DFT results

At the r2SCAN+rVV10 level, a free-standing (-111) film of 6 cation layers cut from monoclinic (P21/c) Hf0.5Zr0.5O2 (Hf and Zr in alternate planes, bare, doped with 2 Nd for Hf and 1 O vacancy per 44 Å² cell, dopants in the middle layers) (remark: not checked against measurements) shows an ECN_av(Nd) of 7.25, a mean Nd bond distance of 2.388 angstrom, a mean Bader charge qB of neodymium of 2.17 e, a min. Nd–Nd pair distance of 3.83 angstrom, a minimum Nd–oxygen vacancy separation of 1.95 angstrom and an average change in bond vectors far from the dopants of 0.11 angstrom.